{"compound": "NiPtCo2", "space_group": "I4/mmm, No. 139", "method": "PBEsol", "bulk modulus [GPa]": 243}
{"compound": "AuKC2", "space_group": "P4/mmm, No. 123", "method": "DD-r²SCANH", "calculated widest gap near the Fermi level [eV]": 3.548, "calculated gap between filled and empty levels [eV]": 3.548}
{"compound": "half-Heusler ZrIrAs", "space_group": "F-43m", "system": "neutral As vacancy, 48-atom cell, from the pure elements", "method": "LDA", "remark": "doubtful: it includes the strain energy of another functional's geometry", "formation energy [eV]": 5.0}
{"compound": "MgSc3Ni8", "space_group": "Cm", "system": "Co substituting for Ni (site 1 of 4), 1 in 24", "method": "PBEsol", "substitution energy [eV]": 0.4}
{"compound": "Al2Ni2Sc(100) surface", "space_group": "P4/nmm, No. 129", "system": "3.8 Å film", "method": "r²SCAN-L", "density of states within about 0.2 eV of the Fermi level [states/eV per atom]": 0.705}
{"compound": "Ba4Hg2As3P", "space_group": "Cm", "method": "PBEsol", "formation energy [eV/atom]": -0.9}
{"compound": "TiCoPtAl", "space_group": "I-4m2", "system": "Ta substituting for Ti, 1 in 8", "method": "r²SCAN", "substitution energy [eV]": 1.2}
{"compound": "HgCd3S3Se(010) surface", "space_group": "Cm, No. 8", "system": "8.4 Å film", "method": "r²SCAN+D4", "ionization potential [eV]": 6.1}
{"compound": "ordered In0.5Ga0.5As", "system": "(110) slab, about 8 Å thick, with P for the outermost As", "method": "HSE06", "calculated band gap [eV]": 1.8}
{"compound": "Sc6InAlN8", "space_group": "Cm", "system": "neutral Sc vacancy (site 4 of 6), 32-atom cell, from the pure elements", "method": "PET-OMat-S (machine-learned potential)", "formation energy [eV]": 8.7}
{"compound": "Al2Pt3La(110) surface", "space_group": "Cmcm, No. 63", "system": "12.7 Å film", "method": "r²SCAN", "surface energy [J/m2]": 1.6}
{"compound": "Cu2Pt2Co", "space_group": "R3m, No. 160", "method": "r²SCAN", "volume [Å³/atom]": 13}